Simulation summary

Within r2SCAN+rVV10, the (0 1 0) surface plane of RhBa [No. 63] is found to have a work function of 2.3 eV. Within DFT-r2SCAN, HgZn2Te3 [Imm2] (temperature: 300) is found to have a lattice thermal conductivity in its best direction at 300 K by the Boltzmann equation in r2SCAN of 2.64 W/(m K), a mean lattice thermal conductivity with one isotope of each element at 300 K by the Boltzmann equation in r2SCAN of 2.21 W/(m K), a share of the heat-carrying phonons' scattering that is by four-phonon collisions at 300 K by the Boltzmann equation in r2SCAN of 25.6 %, a free path beyond which half of the heat is carried at 300 K by the Boltzmann equation in r2SCAN of 73.4 nm, a lattice thermal conductivity along a at 300 K by the Boltzmann equation in r2SCAN of 2.64 W/(m K) and a lattice thermal conductivity along b at 300 K by the Boltzmann equation in r2SCAN of 1.92 W/(m K). Within DFT-r2SCAN, In7Ba2Ge [No. 99] is found to have a net moment of 0.0 μB/atom. DyMgPd [P-62m] was studied in r2SCAN, for the best-conducting or the mean polarisation (remark: above a zero of ε1 at 3.20 eV that is too damped to count), where its energy of the lowest plasmon for the best-conducting or the mean polarisation equals 11.83 eV.